Computed values

r2SCAN+rVV10 run on Ga₂NpF₆ [P3̄m1, no. 164] finished: largest spin moment within a sphere = 2.60 μB
r2SCAN run on MgMnSe₂ [R3̄m, no. 166] finished: largest spin moment within a sphere = 4.45 μB